Computed values

At the DFT (PBEsol) level, tetragonal barium indium oxide (Ba2InO4) (I4/mmm) (remark: doubtful: two programs disagree under PBEsol) shows a density of states within about 0.2 eV of the Fermi level of 1.064 states/eV per atom.

According to r2SCAN meta-GGA, CuAu-ordered CuInS2 (P-4m2) (+3% biaxial strain in the (100) plane) has an energy relative to the unstrained cell of 15.14 meV/atom and a mean in-plane stress, positive in tension of 3.724 GPa.

At the HSE06 hybrid DFT level, chalcopyrite copper aluminium disulphide shows a calculated band gap of 3.12 eV. When it is measured, the band gap is 3.49 eV (chalcopyrite).

According to r2SCAN meta-GGA, PtNiSi2 (Pmc21) has an electron-phonon coupling constant λ of 0.273 and an electrons' mean free path at 300 K of 10.56 nm.

At the DD-RSH-CAM level, monoclinic Zn3NCl2I (Pm) shows a calculated smallest direct gap of 3.484 eV.

At the r2SCAN meta-GGA level, orthorhombic V-Al compound V3Al4 (Immm) shows a density of states within about 0.2 eV of the Fermi level of 0.744 states/eV per atom.

According to r²SCAN+D3(BJ)+SOC, triclinic ordered Ta0.5Nb0.5W5 (P-1) (remark: doubtful: it includes the strain energy of another functional's geometry) has an energy of mixing from TaW5 and NbW5 in the C2/m structure of 0.096 meV/atom.

At the DFT (PBEsol) level, K2RbNbO4 (I-4) shows a shear modulus (Hill average) of 10.21 GPa, a Young's modulus (Hill average) of 27.78 GPa, an elastic constant C11 of 42.68 GPa, an elastic constant C12 of 25.81 GPa and an elastic constant C13 of 28.92 GPa.

According to PET-OMAD-S (machine-learned potential), rhombohedral ordered CaS0.5Se0.5 (R-3m) (+0.75% biaxial strain in the (0001) plane) has a mean lattice thermal conductivity at 300 K of 8.363 W/(m K), a lattice thermal conductivity across the c axis at 300 K of 8.180 W/(m K), a lattice thermal conductivity along the c axis at 300 K of 8.729 W/(m K) and a mean lattice thermal conductivity at 300 K with a single isotope of each element of 8.749 W/(m K).

At the r2SCAN meta-GGA level, rhombohedral calcium niobium oxide (Ca3Nb2O8) (R-3m) shows a mean electron mass of 0.48 electron masses.

According to MS1, rhombohedral ordered PbGe0.4Si0.6 (R3m) has a density of states within about 0.2 eV of the Fermi level of 0.441 states/eV per atom.

According to HSE06 hybrid DFT, triclinic GaPOTeSe2 (P1) has an energy of formation of -0.65 eV per atom.

According to DFT (PBEsol), NbAu4 (I4/m) (-0.8% uniaxial strain along [001]) has a volume of 16.9 Å³ per atom.

According to HSE06 hybrid DFT, cubic Hf-Au-Zn compound HfAuZn2 (Fm-3m) has a calculated band gap of 0.00 eV.

At the r2SCAN meta-GGA level, antiperovskite Sr3SnO (Pm-3m) shows a lowest optical phonon at the zone centre (negative if imaginary) of 85.16 cm⁻¹.

At the revTPSS level, hexagonal titanium monosulphide (TiS) (P-6m2) shows an energy of formation of -1.59 eV per atom. Experiment gives TiS (P63/mmc) a formation enthalpy of -65 kcal/mol (298 K).

According to HSE06 hybrid DFT, Cs4Sn3PbSb4 (P3m1) (-2.4% biaxial strain in the (10-10) plane) has a calculated smallest direct gap of 0.631 eV, an energy relative to the unstrained cell of 5.735 meV/atom and a mean in-plane stress, positive in tension of -0.925 GPa.

At the r2SCAN meta-GGA level, Mo2W5 (R-3m) (on the lattice of Ti2W5) shows a resistivity from phonons at 300 K (in the basal plane) of 6.018 μΩ cm, a resistivity from phonons at 300 K (along c) of 5.498 μΩ cm, an electron-phonon coupling constant λ of 0.288 and an electrons' mean free path at 300 K of 16.29 nm.

According to revTPSS, L12 TiPd3 (Pm-3m) (-2% biaxial strain in the (001) plane) has a density of states within about 0.2 eV of the Fermi level of 0.475 states/eV per atom, a mean Fermi velocity of 2.294 10⁵ m/s, an energy relative to the unstrained cell of 12.53 meV/atom and a mean in-plane stress, positive in tension of -6.810 GPa.

At the r2SCAN meta-GGA level, rhombohedral CdInSbSe (R3m) shows a volume of 32.2 Å³ per atom.

At the MACE-MPA-0 (machine-learned potential) level, BAl3N2P2 (P3m1) shows an energy of formation of -0.36 eV per atom.

According to PET-OMat-S (machine-learned potential), tetragonal Ca-Mg-Cu compound Ca3MgCu2 (P4/mmm) has a volume of 25.3 Å³ per atom.

According to PET-OMat-S (machine-learned potential), tetragonal Zn-Ag-In compound ZnAgIn (P4/nmm) has a lowest optical phonon at the zone centre (negative if imaginary) of 41.24 cm⁻¹.

At the DFT (PBEsol) level, TiZrSn2Sb2 (P4mm) shows an energy of formation of -0.44 eV per atom.